When the etch step (*O)3SiF + Cl(g) → (*O)2SiClF + *O• (Cl• breaking the Si-O back bond, from the Si side) on F/α-cristobalite SiO2(101) at a coverage of 4.9 nm⁻² (lateral cell size: 1.63 nm²) is calculated with HSE06-D3(BJ)//r2SCAN+rVV10 with a CCSD(T) cluster correction (remark: not checked against measurements; without the halogen atom's spin-orbit coupling), the binding energy of the reactant to the surface (negative if bound) is -0.06 eV and the product energy relative to the separated reactants is 1.36 eV. When MoO2Cl2(a) + SiH3(a) → MoO2Cl(a) + SiH3Cl(a) on a Mo(321) surface is calculated with harmonic transition-state theory on r2SCAN+rVV10//rev-vdW-DF2 (remark: the same calculation in rev-vdW-DF2 missed its lab check on barriers; only an estimate, as no saddle converged; further bonds break past the saddle), the log10 of the forward rate constant in s⁻¹ at 200 °C, per site at unit coverages is -5.6, the log10 of the forward rate constant in s⁻¹ at 300 °C, per site at unit coverages is -2.1, the log10 of the forward rate constant in s⁻¹ at 400 °C, per site at unit coverages is 0.4 and the log10 of the backward rate constant in site⁻¹ s⁻¹ at 300 °C and unit coverages is 9.0. We ran scalar-relativistic CCSD(T) on a two-atom system of uncharged Rh and Xe in free space (lowest-lying state found, measured from the free-atom dissociation limit) (remark: not checked against measurements) and found that its interatomic potential energy U(r) at r = 0.35 Å is 9064.5 eV, its interatomic potential energy U(r) at r = 0.4 Å is 6276.3 eV, its interatomic potential energy U(r) at r = 0.45 Å is 4546.8 eV, its interatomic potential energy U(r) at r = 0.5 Å is 3381.7 eV, its interatomic potential energy U(r) at r = 0.6 Å is 1925.1 eV and its interatomic potential energy U(r) at r = 0.7 Å is 1114.9 eV. We ran r2SCAN + Boltzmann transport with a constant mean free path on pašavaite (Pb2Pd3Te2) (crystal structure from r2SCAN, cell edges a, c, b in order of increasing length) (remark: not checked against measurements) and found that its three-axis average of the transverse orbital MR at a field-mean free path product of 100 T nm is 2.1 %, its three-axis average of the transverse orbital MR at a field-mean free path product of 1000 T nm is 59 %, its ordinary (orbital) longitudinal magnetoresistance averaged over three axes at a field–mean-free-path product of 100 T nm is 1.0 % and its ordinary (orbital) longitudinal magnetoresistance averaged over three axes at a field–mean-free-path product of 1000 T nm is 16 %. We ran transition-state theory on rev-vdW-DF2 on a lone copper adatom on otherwise adsorbate-free β-Mo2N(001) (remark: the same calculation in r2SCAN+rVV10 missed its lab check on barriers) and found that its single-path hopping rate in the most favorable direction at 25 °C is 0.00012 s⁻¹, its single-path hopping rate in the most favorable direction at 100 °C is 0.31 s⁻¹, its single-path hopping rate in the most favorable direction at 250 °C is 2400 s⁻¹ and its single-path hopping rate in the most favorable direction at 400 °C is 340000 s⁻¹. We ran rev-vdW-DF2 on H2O_ads + I_ads → HI_ads + OH_ads on the Si termination of hexagonal MoSi2(10-11) (remark: not checked against measurements; the surface itself rearranges) and found that its reaction energy at infinite separation of the adsorbed species is 0.50 eV. We ran B2GP-PLYP-D3(BJ)//ωB97X-D3(BJ) on the gas-phase dissociative ionization e⁻ + Rh(Me-amd)(CO)2 → Rh(CO)2 + Me-amd⁺ (rearranged) + 2 e⁻ (Me-amd: N,N'-dimethylacetamidinato) (remark: not checked against measurements) and found that its thermodynamic threshold energy at 0 K is 12.23 eV. When Mo substituting for W at the (112)[1-10] symmetric tilt grain boundary in C11b WSi2 (one solute atom per 0.82 nm²) is calculated with GGA-PBEsol (remark: not checked against measurements), the change in Griffith work of interfacial separation per solute atom (Rice-Wang, negative if embrittling), solute at the energetically preferred site on either fracture surface is -0.02 eV.